Calculated properties

Sr<sub>2</sub>Ca<sub>2</sub>In<sub>2</sub>N(110) (I4<sub>1</sub>/amd, No. 141), 3.6 Å film
functional: HSE06
remark: doubtful: it includes the strain energy of another functional's geometry
surface formation energy: 0.60 J/m^2

FeNi<sub>4</sub>(100) (C2/m, No. 12), 3.6 Å film
functional: PBEsol
mean nearest-neighbour (NN) spacing: 2.359 Å
distance between the top and bottom atomic planes of the slab: 2.520 Å
minimum atomic pair distance r<sub>min</sub>: 2.353 Å